{"compound": "tetragonal BaAg2GaGe", "space_group": "P4/nmm", "method": "DFT (r2SCAN)", "E_f [eV/atom]": -0.31}
{"compound": "orthorhombic Mg2GeO4", "space_group": "Imma", "method": "DFT (PBEsol)", "E_f [eV/atom]": -2.37}